First-principles data

## VW4C5 in P-6m2
r²SCAN results
remark: doubtful: it includes the strain energy of another functional's geometry
formation energy per atom: -0.21 eV/atom

## tetragonal Si₅C₃Ge₂ in #119
r²SCAN results
remark: doubtful: it includes the strain energy of another functional's geometry
formation energy per atom: 0.21 eV/atom

## trigonal MoTiCrN₃ in #156
r²SCAN results
remark: doubtful: it includes the strain energy of another functional's geometry
formation energy per atom: -1.01 eV/atom

## hexagonal Ru₃Mn₃AsP₂ in #189
GGA-PBE results
formation energy per atom: -0.36 eV/atom

## trigonal TiSiC₂ in #156
GGA-PBE results
formation energy per atom: -0.15 eV/atom

## tetragonal magnesium tin nitride in #115
revPBE results
remark: doubtful: it includes the strain energy of another functional's geometry
formation energy per atom: -0.19 eV/atom

## trigonal WHfC in #156
r²SCAN results
remark: doubtful: it includes the strain energy of another functional's geometry
formation energy per atom: -0.49 eV/atom

## trigonal Al₂NP in #156
PBE+D4 results
formation energy per atom: -0.51 eV/atom

## LiLa4AuO8 in Cmmm
SevenNet-0+D3(BJ) (machine-learned potential) results
formation energy per atom: -2.72 eV/atom

## tetragonal ScSi₂TaO₈ in #119
SevenNet-l3i5 (machine-learned potential) results
formation energy per atom: -2.94 eV/atom

## Sn2Ge3C7 in P3m1
r²SCAN results
formation energy per atom: 1.02 eV/atom

## tetragonal HfZr₂CN₂ in #139
PET-MAD-S 1.6 (machine-learned potential) results
formation energy per atom: -1.73 eV/atom